1. atomic hydrogen on the bare Cu(111) surface, coverage of 1.14 × 10¹⁴ cm⁻²: r²SCAN+rVV10 shortest bond length between an H atom of the adsorbate and an Cu atom of the surface 1.72 Å